DFT results

GaAlSe<sub>3</sub> (space group Cc, no. 9) was studied in r2SCAN+rVV10, where its average Ga Bader charge equals 1.07 e, its average Al Bader charge equals 2.21 e and its average Se Bader charge equals -1.09 e. Mg<sub>2</sub>Ni<sub>2</sub>Ge (space group Immm, no. 71) was studied in r2SCAN, where its average Mg Bader charge equals 1.58 e, its average Ni Bader charge equals -1.21 e and its average Ge Bader charge equals -0.73 e. RbNbBr<sub>6</sub> (space group F-43m, no. 216) was studied in r2SCAN+rVV10, where its average Rb Bader charge equals 0.87 e, its average Nb Bader charge equals 2.19 e and its average Br Bader charge equals -0.51 e. Mg6FeVO8 (space group Cmmm) was studied in r2SCAN+U, where its average Mg Bader charge equals 1.75 e, its average Fe Bader charge equals 1.40 e, its average V Bader charge equals 1.45 e and its average O Bader charge equals -1.67 e. Within r2SCAN, Rh<sub>5</sub>Ga<sub>2</sub>Ge (space group Pbam, no. 55) is found to have an average Rh Bader charge of -0.39 e, an average Ga Bader charge of 0.70 e and an average Ge Bader charge of 0.53 e. CaAu<sub>4</sub>Zn<sub>2</sub>Ga (space group R-3m, no. 166) was studied in r2SCAN, where its average Ca Bader charge equals 1.46 e, its average Au Bader charge equals -0.77 e, its average Zn Bader charge equals 0.45 e and its average Ga Bader charge equals 0.71 e. La<sub>4</sub>CO<sub>2</sub>S (space group P2/m, no. 10) was studied in r2SCAN, where its average La Bader charge equals 1.62 e, its average C Bader charge equals -2.05 e, its average O Bader charge equals -1.47 e and its average S Bader charge equals -1.49 e. CaCuAu4Ga2 (space group R-3m) was studied in r2SCAN, where its average Ca Bader charge equals 1.46 e, its average Cu Bader charge equals 0.36 e, its average Au Bader charge equals -0.73 e and its average Ga Bader charge equals 0.56 e. BaAl<sub>2</sub>(P<sub>2</sub>O<sub>7</sub>)<sub>2</sub> (space group P-1, no. 2) was studied in r2SCAN, where its average Ba Bader charge equals 1.71 e, its average Al Bader charge equals 2.63 e, its average P Bader charge equals 3.90 e and its average O Bader charge equals -1.61 e. ScAgGa<sub>4</sub> (space group Immm, no. 71) was studied in r2SCAN, where its average Sc Bader charge equals 1.45 e, its average Ag Bader charge equals -0.27 e and its average Ga Bader charge equals -0.29 e. Within r2SCAN, La<sub>8</sub>CoRh<sub>2</sub>Ir (space group P2/m, no. 10) is found to have an average La Bader charge of 1.02 e, an average Co Bader charge of -1.81 e, an average Rh Bader charge of -2.03 e and an average Ir Bader charge of -2.28 e. Within r2SCAN+rVV10, K<sub>2</sub>SrInAs<sub>2</sub> (space group Pmc2<sub>1</sub>, no. 26) is found to have an average K Bader charge of 0.72 e, an average Sr Bader charge of 1.41 e, an average In Bader charge of 0.17 e and an average As Bader charge of -1.51 e. Within r2SCAN+rVV10, C<sub>6</sub>H<sub>6</sub>FeN<sub>3</sub>O<sub>2</sub>S (space group P-1, no. 2) is found to have an average Fe Bader charge of 0.99 e, an average C Bader charge of 0.15 e, an average O Bader charge of -0.44 e, an average N Bader charge of -0.39 e, an average H Bader charge of 0.07 e and an average S Bader charge of -0.25 e. Sr<sub>3</sub>LaIr<sub>8</sub> (space group R3m, no. 160) was studied in r2SCAN, where its average Sr Bader charge equals 1.32 e, its average La Bader charge equals 1.55 e and its average Ir Bader charge equals -0.69 e. Within r2SCAN+rVV10, SnN<sub>2</sub>F<sub>2</sub> (space group Cm, no. 8) is found to have an average Sn Bader charge of 1.61 e, an average N Bader charge of -0.01 e and an average F Bader charge of -0.80 e. Within r2SCAN+rVV10, C<sub>17</sub>H<sub>12</sub>O<sub>4</sub> (space group P-1, no. 2) is found to have an average C Bader charge of 0.20 e, an average H Bader charge of 0.12 e and an average O Bader charge of -1.22 e. Within r2SCAN, Ba2Pt2Au (space group Immm) is found to have an average Ba Bader charge of 1.26 e, an average Pt Bader charge of -0.94 e and an average Au Bader charge of -0.64 e. Within r2SCAN+rVV10, Ba2Mg2Bi3 (space group C2/m) is found to have an average Ba Bader charge of 1.28 e, an average Mg Bader charge of 1.48 e and an average Bi Bader charge of -1.84 e. Within r2SCAN+U, InTiF<sub>4</sub> (space group C2/c, no. 15) is found to have an average In Bader charge of 0.94 e, an average Ti Bader charge of 2.22 e and an average F Bader charge of -0.79 e. Within r2SCAN, Ti<sub>2</sub>Mo<sub>2</sub>C<sub>3</sub> (space group C2/m, no. 12) is found to have an average Ti Bader charge of 1.65 e, an average Mo Bader charge of 0.90 e and an average C Bader charge of -1.70 e. Na2BiS3 (space group P-1) was studied in r2SCAN, where its average Na Bader charge equals 0.86 e, its average Bi Bader charge equals 1.23 e and its average S Bader charge equals -0.99 e. BaRu2Ga2B (space group P4/mmm) was studied in r2SCAN, where its average Ba Bader charge equals 1.22 e, its average Ru Bader charge equals -0.46 e, its average Ga Bader charge equals 0.00 e and its average B Bader charge equals -0.31 e. Within r2SCAN, Ba3Pt3Sn (space group Cmcm) is found to have an average Ba Bader charge of 1.21 e, an average Pt Bader charge of -1.17 e and an average Sn Bader charge of -0.12 e. yellow thallium monoiodide was studied in r2SCAN+rVV10, where its average Tl Bader charge equals 0.58 e and its average I Bader charge equals -0.58 e. Within r2SCAN, FePdAu2 (space group P4/mmm) is found to have an average Fe Bader charge of 0.78 e, an average Pd Bader charge of 0.02 e and an average Au Bader charge of -0.40 e. Within r2SCAN+rVV10, K<sub>3</sub>LaBi<sub>2</sub>S<sub>6</sub> (space group C2/m, no. 12) is found to have an average K Bader charge of 0.81 e, an average La Bader charge of 1.92 e, an average Bi Bader charge of 1.38 e and an average S Bader charge of -1.18 e. MgAuGa (space group P-62m, no. 189) was studied in r2SCAN, where its average Mg Bader charge equals 1.62 e, its average Au Bader charge equals -1.69 e and its average Ga Bader charge equals 0.07 e. Within r2SCAN, HfWB<sub>2</sub> (space group Amm2, no. 38) is found to have an average Hf Bader charge of 1.60 e, an average W Bader charge of 0.38 e and an average B Bader charge of -0.99 e. Ti<sub>2</sub>PtC (space group R-3m, no. 166) was studied in r2SCAN, where its average Ti Bader charge equals 1.60 e, its average Pt Bader charge equals -1.22 e and its average C Bader charge equals -1.98 e. In<sub>3</sub>TeI<sub>7</sub> (space group P3m1, no. 156) was studied in r2SCAN+rVV10, where its average In Bader charge equals 1.15 e, its average Te Bader charge equals -0.44 e and its average I Bader charge equals -0.43 e. Within r2SCAN+rVV10, Ca<sub>3</sub>La<sub>2</sub>YTe<sub>6</sub> (space group C2/m, no. 12) is found to have an average Ca Bader charge of 1.43 e, an average La Bader charge of 1.50 e, an average Y Bader charge of 1.74 e and an average Te Bader charge of -1.50 e. Rb3YCl6 (space group C2/c) was studied in r2SCAN+rVV10, where its average Rb Bader charge equals 0.87 e, its average Y Bader charge equals 2.17 e and its average Cl Bader charge equals -0.80 e.